Simulation summary

Task: estimate the r2SCAN result for the N_C-O_C complex in 4H-silicon carbide (4H polytype, charge -1, on the C site with 4 Si at 1.89 Å and the C site with 4 Si at 1.88 to 1.90 Å) (remark: such values missed their lab check).
Answer: initial-state C 1s binding-energy shift from the perfect crystal (one atom 4.3 Å from the defect's centre) -0.64 eV and initial-state C 1s binding-energy shift from the perfect crystal (one atom 4.6 Å from the defect's centre) -0.32 eV

Task: estimate the r2SCAN result for the Mg_C-S_C complex in diamond (carbon) (charge 0) (remark: such values missed their lab check; one k-point can split like atoms by about 0.3 eV).
Answer: initial-state C 1s binding-energy shift from the perfect crystal (mean over 3 atoms 1.9 Å from the defect's centre) -2.66 eV, initial-state C 1s binding-energy shift from the perfect crystal (mean over 3 atoms 2.4 Å from the defect's centre) 0.51 eV, initial-state C 1s binding-energy shift from the perfect crystal (mean over 3 atoms 2.8 Å from the defect's centre) 0.27 eV, initial-state C 1s binding-energy shift from the perfect crystal (mean over 2 atoms 2.9 Å from the defect's centre) 0.17 eV and initial-state C 1s binding-energy shift from the perfect crystal (mean over 3 atoms 3.2 Å from the defect's centre) 0.39 eV